Simulation summary

Q: What does HSE06 give for tetragonal intermetallic NbRuNiAl [I-4m2] (under an applied pressure of 6 GPa)?
A: The lowest ω_opt(Γ) (< 0 if imaginary) is 166.2 cm^-1.

Task: estimate the PET-OMat-S (machine-learned potential) result for NaAlAsH [P63mc] (on the lattice of NaAlPH).
Answer: lowest ω_opt(Γ) (< 0 if imaginary) 60.01 cm^-1